Simulation summary

NbCo2Al in P4/mmm, neutral Al vacancy, 32-atom cell; DFT-PBEsol; average nearest-neighbor outward relaxation at the defect site: -0.025 Å; maximum host-atom displacement: 0.042 Å
NbS₃TeW in P3m1, neutral tungsten vacancy defect, +0.8% biaxial strain in the (0001) plane of the ordered structure, 24-atom supercell; rev-vdW-DF2; average nearest-neighbor outward relaxation at the defect site: -0.011 Å; maximum host-atom displacement: 0.272 Å